Simulation summary

crystal; case; method; remark; log10 of the rate of crossing the barrier in s⁻¹ (from the gas at 1 Torr, per free site, 100 °C); log10 of the rate of crossing the barrier in s⁻¹ (from the gas at 1 Torr, per free site, 200 °C); log10 of the rate of crossing the barrier in s⁻¹ (from the gas at 1 Torr, per free site, 300 °C); log10 of the rate of crossing the barrier in s⁻¹ (from the gas at 1 Torr, per free site, 400 °C); log10 of the rate constant of crossing the barrier in s⁻¹ (from the adsorbed state, 100 °C); log10 of the rate constant of crossing the barrier in s⁻¹ (from the adsorbed state, 200 °C)
OH-terminated α-cristobalite SiO2(101) with 4.9 OH nm⁻² as single silanols; "reaction O-Ta(NtBu)(NMe2)2* + NH3 → O-Ta(NtBu)(NH2)(NMe2)* + HNMe2 (co-reactant's ligand exchange; following O-H* + Ta(NtBu)(NMe2)3 → O-Ta(NtBu)(NMe2)2* + HNMe2; the grafted Ta is bonded to one O of the surface), A_cell = 1.63 nm²"; transition-state theory on r2SCAN+rVV10; "this method missed its lab check on barriers; a lower path may exist"; -0.1; 0.3; 0.6; 0.8; 2.5; 4.7